Computed values

crystal; space group; system; theory; remark; result
TiTaN; P3m1; -; PBEsol with spin–orbit coupling; -; ħω_max 74 meV
CoAuO2; P63/mmc; T = 600 K; r²SCAN+U; -; "50% quantile of the κL-weighted phonon frequency distribution for a 100 nm grain size 189 1/cm; 90% quantile of the κL-weighted phonon frequency distribution for a 100 nm grain size 342 1/cm"
BaLaCuS3; Pnma; electron carriers; r²SCAN with spin–orbit coupling; -; "maximum power factor divided by relaxation time at 300 K 4.8 ×10¹⁰ W/(m K² s); maximum power factor divided by relaxation time at 600 K 12 ×10¹⁰ W/(m K² s); maximum power factor divided by relaxation time at 900 K 18 ×10¹⁰ W/(m K² s)"
tetragonal BaC2; I4/mmm; holes; HSE06 with spin–orbit coupling; -; "S (300 K, doping 1e+18 cm⁻³) 823 uV/K; S (300 K, doping 1e+19 cm⁻³) 625 uV/K; S (300 K, doping 1e+20 cm⁻³) 426 uV/K; S (300 K, doping 1e+21 cm⁻³) 224 uV/K"
CuMg2InS4; I-42m; -; DFT-r2SCAN; signs depend on the cell's orientation; second-order NLO tensor element d14 -4.96 pm/V
Co2AlSi2; P-3m1; Si 2p3/2 level; DFT-HSE06; -; core-level binding energy referenced to the Fermi level 99.53 eV
HfZrSi2O8; I-4m2; -; DFT-r2SCAN; -; "no 1.930; refractive index for polarisation parallel to the c-axis 1.981"
B3 AlP; -; p-type transport; HSE06 with spin–orbit coupling; -; "S (900 K, doping 1e+18 cm⁻³) 735 uV/K; S (900 K, doping 1e+19 cm⁻³) 537 uV/K; S (900 K, doping 1e+20 cm⁻³) 340 uV/K; S (900 K, doping 1e+21 cm⁻³) 156 uV/K"